crystal; system; functional; remark; result
hydroxylated wurtzite ZnO(10-10), with 3.0 terminal OH, 3.0 bridging OH and 3.0 H2O per nm²; "W atom (in F5W; bonded to 5 F, and to O of the surface) of the adsorbed product of the step O-H* + WF6 → O-WF5* + HF, coverage 0.75 per nm²"; PBEsol ΔSCF on r2SCAN+rVV10 geometries; "its lab check passed, but had no case like this; its calibration, in a metal, may not carry over; the product may have lower forms; less sure, as electrons probably drifted into a level that the hole pulls down; functionals disagree widely; less sure for a transition metal in a compound"; core-level W 4f7/2 binding energy (from the vacuum level of the adsorbate-free surface, calibrated to one measured line) 41.42 eV
bare W(110); "surface W atom (bonded to 10 W, and to O of the adsorbate; 0.1 Å above the adsorbate-free surface's top heavy atom; one of 2 alike) beside intact adsorbed W(CO)6, coverage 0.88 per nm²"; PBEsol ΔSCF on r2SCAN+rVV10 geometries; "its lab check passed, but had no case like this; partly dissociated, with a bond stretched by over 18%; at best metastable, as a reacted form is lower"; "core-level W 4f7/2 binding energy (from the Fermi level, calibrated to one measured line) 31.39 eV; core-level W 4f7/2 binding-energy shift (relative to the substrate's own line) 0.00 eV"
a-Si₃N₄ carrying 4.3 F and 4.3 NH per square nanometre; W atom (bonded to 6 F, and to N of the surface) of intact adsorbed WF6, coverage 0.86 per nm²; PBEsol ΔSCF on r2SCAN+rVV10 geometries; "its lab check passed, but had no case like this; one small patch, and a learned potential made the glass; the surface is metastable, as it has a lower form; its calibration, in a metal, may not carry over; at best metastable, as a reacted form is lower; less sure, as electrons probably drifted into a level that the hole pulls down; functionals disagree widely; less sure for a transition metal in a compound"; core-level W 4f7/2 binding energy (from the vacuum level of the adsorbate-free surface, calibrated to one measured line) 42.11 eV